Computed values

RhPt3 in Pm-3m, Pd substituting for Pt, 16.7% Pd / DFT-LDA / electronic density of states near the Fermi level (within about 0.4 eV) 1.545 states/eV per atom
orthorhombic Mn2Al3Ga3 in C222, no. 21 / HSE06 hybrid DFT (remark: doubtful) / volume per atom 16.1 Å³/atom